Within r²SCAN ΔSCF on r²SCAN+rVV10 geometries, a surface Ir atom (bonded to 9 Ir, and to W of the adsorbate; 0.1 Å above the adsorbate-free surface's top heavy atom) beside reacted WOCl4 (split into Cl3OW (on Ir) and Cl (on Ir)) on clean Ir(111) surface (adsorbed at an areal density of 0.98/nm²) (remark: its lab check passed, but had no case like this; other products may be lower) is found to have an Ir 4f7/2 BE (vs. EF, one-point calibration to experiment) of 60.71 eV, an Ir 4f7/2 relative binding energy (substrate line set to zero) of -0.10 eV, an initial-state contribution to the Ir 4f7/2 core-level shift relative to the substrate peak of -0.27 eV and a core-hole screening contribution to the Ir 4f7/2 BE shift relative to the substrate signal of 0.17 eV.